DFT results

With ωB97M-V/SMD//B3LYP-D4, we obtain for In–N bond cleavage in InF₂(H₂O)-NHIn(OH)₂(H₂O) (a cluster model of InN) by F⁻ in aqueous solution (microsolvated by 3 extra waters, 1 mol/L etchant, metal binds the entering ligand first) (remark: this method missed its lab check; the metal has fewer neighbors than in many solids, so may react far more easily than its film; the metal may hold too few waters; ωB97M-V's barriers on metals are below measured ones; forms with a further bridge, which can be much lower, were left out) a gas-phase electronic part of the Gibbs energy barrier at 25 °C of 57.7 kJ/mol, a continuum solvation part of the Gibbs energy barrier at 25 °C of 18.4 kJ/mol, a zero-point part of the Gibbs energy barrier at 25 °C of -0.8 kJ/mol, a thermal enthalpy part of the Gibbs energy barrier at 25 °C of -2.0 kJ/mol and an entropic (-TΔS) part of the Gibbs energy barrier at 25 °C of 3.4 kJ/mol.